Simulation summary

crystal & space group & method & cell volume per atom [A^3/atom] \\
\hline
ZnFe₂NiN & No. 123 & N12 & 10 \\
Zr₂ScMgN & No. 123 & PET-MAD-S 1.6 (machine-learned potential) & 18 \\
AlZn₂Ba₂ & No. 71 & PET-MAD-S 1.6 (machine-learned potential) & 30 \\
La₂AsBi & No. 166 & optB88-vdW & 33 \\